We ran BEEF-vdW on rev-vdW-DF2 geometries on an ordered monolayer of the amine C8H19N (R-NH2 → RNH2*, R = octyl) on uncoated rutile-phase GeO2(110) (Γ = 2.8 molecules nm⁻², 1/cell) (remark: this kind of calculation missed its lab check; sensitive to the slab's thickness; such changes were mostly too negative) and found that its ΔWF upon coating (vacuum-level offset, band bending not included) is -2.77 eV.